First-principles data

Calculations on the (110) Hf2MoRu surface (space group No. 123) (11.4 Å thick film) with PBEsol yield a N(E) within ~0.2 eV of E_F of 1.160 states/eV per atom.
Calculations on substitutional iron on the molybdenum site (Fe_Mo) in MgMoIr2 (space group No. 123) (1 out of 8) with r2SCAN yield a N(E) within ~0.4 eV of E_F of 0.539 states/eV per atom, a degree of spin polarisation around E_F of -3.73 %, a net spin magnetic moment per cell of 2.551 Bohr magnetons and a maximum local spin moment of 3.046 Bohr magnetons.
With BEEF-vdW, we obtain for substitutional silicon on the phosphorus site (Si_P) (next to 4 Al) in In3Al3P2As4 (space group No. 156) (1 out of 6) a calculated largest energy gap near the Fermi level of 0.711 eV and a calculated occupied-unoccupied gap of 0.000 eV.
With r2SCAN, we obtain for a neutral tin-on-copper antisite (Sn_Cu) (site 1 of 2) in AgCu4AuSn2 (space group No. 38) (32 atoms per supercell) a N(E) within ~0.4 eV of E_F of 0.255 states/eV per atom.
With r2SCAN, we obtain for a neutral Al-on-Ag antisite (site 1 of 3) in LaAg6Al6 (space group C2/m) (26-atom cell) an average outward relaxation of the first-neighbor shell around the defect of -0.014 Å and a largest displacement of a host atom of 0.097 Å.
With MACE-MPA-0 (machine-learned potential), we obtain for the (100) surface of MgGa2SiAs4 (space group I-42m) (5.8 Å film) a surface formation energy of 0.8 J/m².
Calculations on In6Al7 (space group No. 166) with r2SCAN+SOC yield a N(E) within ~0.4 eV of E_F of 0.379 states/eV per atom.
With r2SCAN, we obtain for substitutional sulfur on the arsenic site (S_As) in Sr2CaNAs (space group No. 74) (1 out of 6) (remark: doubtful) a net spin magnetic moment per cell of 0.105 Bohr magnetons and a maximum local spin moment of 0.003 Bohr magnetons.